Simulation summary

According to r2SCAN, the (010) facet of Zr₃WRu₂Si₃ in No. 38 (17.7 Å thick film) has an electron work function of 3.97 eV. According to r2SCAN, ordered Sc₀.₅Al₀.₅N in No. 123 (remark: doubtful: it includes the strain energy of another functional's geometry) has a mixing energy relative to ScN and AlN in the Fm-3m structure of 205.0 meV atom⁻¹. At the PBEsol level, the (0001) surface of D019 MgCd3 in P63/mmc (7.5 Å film) shows a N(E) within ~0.2 eV of EF of 0.472 states/eV per atom. At the PET-OMAD-S (machine-learned potential) level, Na substituting for K in K2SbNbO6 in Pmm2 (1 in 8) shows an energy of substitution of 0.28 eV. According to LDA, a cadmium substitutional on palladium (next to 2 Pd, 2 Pt and 6 Si) in IrPtPd₂Si₄ in No. 6 (x_Cd = 25%) has a N(E) within ~0.4 eV of EF of 0.266 states/eV per atom. According to r2SCAN, a sheet of WMoTe4 in Cm (1 layer) has an ionization potential (IP) of 4.94 eV. At the AM05 level, LaIrSi₃ in No. 107 shows a N(E) within ~0.4 eV of EF of 0.319 states/eV per atom. According to PBE, a niobium substitutional on zirconium in m-ZrO₂ (substitution level 1/8) has an a-axis lattice constant of 5.174 Å, a lattice parameter b of 5.221 Å, a c-axis lattice parameter of 5.376 Å, an average of the 7 shortest interatomic distances from the doping site of 2.138 Å and a ΔV_atom/V_atom of -0.852 %.